r²SCAN+D3(BJ)+SOC run on Y5Zr3N8 (space group R-3m, no. 166) finished: N(E) within ~0.4 eV of EF = 0.206 states/eV per atom
hybrid DFT (HSE06) run on NiPSe3 (space group C2/m, no. 12) (remark: not the ground state) finished: calculated electronic band gap = 1.58 eV; vs measured: optical gap = 1.2 eV
HSE03 run on InAl2As3 (space group Cc, no. 9), (010) slab, t_film = 12.3 Å finished: calculated electronic band gap = 1.58 eV
GAM run on TaNi3 (space group P63/mmc, no. 194), substitutional Mo impurity at the Ta site, site fraction 1/6 finished: ΔE_sub = 1.20 eV
DFT (r2SCAN) run on Hf2MoRu (space group P4/mmm, no. 123), (110) slab, t_film = 11.4 Å finished: mean nearest-neighbour distance = 2.767 Å, film thickness measured between the outermost atomic centers = 9.226 Å, minimum nearest-neighbour distance = 2.702 Å
DFT-PBEsol run on SnGe6 (space group P-1) finished: a-axis lattice constant = 4.103 Å, b-axis lattice constant = 9.171 Å, length of lattice vector c = 10.05 Å
DFT-PBEsol run on Y2IrIn (space group P4/mmm, no. 123) (remark: doubtful) finished: N(E) within ~0.2 eV of EF = 0.488 states/eV per atom
optB88-vdW run on CsLaSTe (space group R3m, no. 160), (11-20) slab, t_film = 6.7 Å finished: ionization potential = 3.90 eV
MACE-MPA-0 (machine-learned potential) run on NdCrO4 (space group I41/amd, no. 141), (110) slab, t_film = 5.1 Å finished: surface energy σ = 0.72 J m⁻²
PET-MAD-S 1.6 (machine-learned potential) run on Cu8Li3Zn3 (space group C2/m, no. 12) finished: cell volume per atom = 12.0 Å^3/atom
DFT (LDA) run on CdBiSb (space group P3m1, no. 156) (remark: doubtful) finished: average electron speed at the Fermi level = 7.973 10⁵ m/s
PET-OMAD-S (machine-learned potential) run on La5YSb6 (space group C2/m, no. 12) (remark: without LO-TO splitting) finished: top zone-centre optical mode = 134 cm⁻¹
PBEsol+DMFT run on Fe5As4 (space group Imm2, no. 44) finished: largest paramagnetic-state d-shell local moment at long times = 1.824 μ_B, max. d-shell μ_inst = 2.359 μ_B, quasiparticle mass enhancement = 3.069
PBEsol+DMFT run on La4Ni3O8 (space group Fmmm), Al substituting for Ni (site 1 of 2), 1 in 6 finished: largest paramagnetic-state d-shell local moment at long times = 0.955 μ_B, max. d-shell μ_inst = 1.099 μ_B
hybrid DFT (HSE06) run on ZnHg3Te4 (space group P-43m, no. 215) finished: calculated electronic band gap = 0.45 eV
DFT (r2SCAN) run on BaMg2AgSi (space group I4mm, no. 107), (100) slab, t_film = 4.5 Å finished: mean nearest-neighbour distance = 2.746 Å, film thickness measured between the outermost atomic centers = 3.507 Å, minimum nearest-neighbour distance = 2.579 Å
DFT (r2SCAN) run on Cs3RbKNaAs2 (space group P3m1, no. 156) (remark: doubtful) finished: directional harmonic mean hole mass ⟨1/mh*⟩⁻¹ = 2.452 m_0
DFT-PBEsol run on InAl2NP2 (space group Imm2), neutral P vacancy, 30-atom cell, from the pure elements finished: formation energy E_f = 3.33 eV
DFT (LDA) run on ZrI2, neutral I vacancy (site 2 of 2) in a sheet, 36-atom cell (remark: doubtful: the moment doesn't fit the electron count, so bands are partly filled on this k-mesh) finished: calculated energy gap between occupied and unoccupied states = 0.018 eV
DFT-PBEsol run on CaFeGaO4 (space group Cmcm, no. 63), neutral vacancy on the O sublattice (4-fold site), calculated in a cell of 28 atoms (remark: doubtful: the moment doesn't fit the electron count, so bands are partly filled on this k-mesh) finished: net spin magnetization integrated over the cell = 0.765 μ_B, largest on-site spin moment = 3.549 μ_B
DFT (r2SCAN) run on AgInTe2 (space group Pna21, no. 33), (010) slab, t_film = 13.6 Å finished: surface energy σ = 0.25 J m⁻²
SevenNet-0 (machine-learned potential) run on Sr2Zn2BiAsF2 (space group Imma, no. 74) (remark: doubtful: the cell and its end members may not have kept one structure) finished: ΔE_mix vs. P4/nmm SrZnBiF and P4/nmm SrZnAsF = 17.21 meV per atom
r²SCAN+D3(BJ) run on ZrTiSe4 (space group P2/m, no. 10), substitutional Ta impurity at the Zr site, site fraction 1/4 finished: ΔE_sub = 1.91 eV
DFT (r2SCAN) run on BaSr2Te2S (space group C2/c, no. 15) (remark: doubtful) finished: average electron effective mass = 0.41 m_0
hybrid DFT (HSE06) run on Ta2Nb6AsP7 (space group Pm, no. 6), neutral vacancy on the P sublattice (site 1 of 7), 32-atom simulation cell, with respect to the elemental phases (remark: doubtful: it includes the strain energy of another functional's geometry) finished: formation energy E_f = 4.61 eV
DFT (r2SCAN) run on Hf3Ir2Au3 (space group P-62m, no. 189), neutral antisite Hf on the Ir sublattice, calculated in a cell of 24 atoms (remark: doubtful) finished: N(E) within ~0.4 eV of EF = 0.541 states/eV per atom
MACE-MPA-0 (machine-learned potential) run on TiNi3 (space group I4/mmm, no. 139), (100) slab, t_film = 7.1 Å finished: surface energy σ = 2.34 J m⁻²
DFT (LDA) run on Cu2Ga6As3PTe4 (space group Fmm2, no. 42) (remark: doubtful: it includes the strain energy of another functional's geometry) finished: ΔE_mix vs. P-4m2 CuGa3As2Te2 and P-4m2 CuGa3P2Te2 = 1.242 meV per atom
DFT-PBEsol run on Sc5Al3N8 (space group P-4), neutral Sc vacancy (site 2 of 4), 32-atom cell (remark: doubtful: the cell, or its vacuum, may be too small for this result) finished: calculated largest energy gap near the Fermi level = 1.427 eV, calculated energy gap between occupied and unoccupied states = 0.000 eV
DFT-PBEsol run on Ge3SiC (space group Cm), Al substituting for Si (next to 1 C), 7.14% Al finished: N(E) within ~0.4 eV of EF = 0.088 states/eV per atom
DFT-PBEsol run on CsAcS2 (space group R3m, no. 160), neutral vacancy on the S sublattice (site 2 of 2), calculated in a cell of 28 atoms (remark: doubtful: the moment doesn't fit the electron count, so bands are partly filled on this k-mesh) finished: net spin magnetization integrated over the cell = 0.750 μ_B, largest on-site spin moment = 0.026 μ_B
hybrid DFT (HSE06) run on Au8ZnAl2 (space group P-1, no. 2), (001) slab, t_film = 19.8 Å finished: calculated electronic band gap = 0.00 eV